Calculated properties

1. hexagonal intermetallic SrAg2Ga3 in P6/mmm: PET-OMat-S (machine-learned potential) volume 21 Å³ per atom
2. orthorhombic beryllium molybdenum nitride Be3MoN3 in Cmcm: DFT (PBEsol) volume 10 Å³ per atom
3. ZrSnSSe3 in Cm, -0.8% biaxial strain in the (100) plane: HSE06+D3(BJ) volume 24 Å³ per atom
4. orthorhombic CuC2N3 (copper(I) dicyanamide) in Cmcm, +2% [001] uniaxial strain: r2SCAN+D3(BJ) volume 13 Å³ per atom